Calculated properties

Q: What does r2SCAN give for ordered CdSn₀.₅Si₀.₅P₂ (I4̄)?
A: The heat of formation is -0.23 eV/atom.

Task: estimate the r²SCAN+rVV10 with HSE06 band edges result for the C_Sb defect in ZnAlSbTe (R3m).
Answer: (0/−) defect level above the top of the valence band 0.05 eV and (0/−) defect level below the bottom of the conduction band 2.00 eV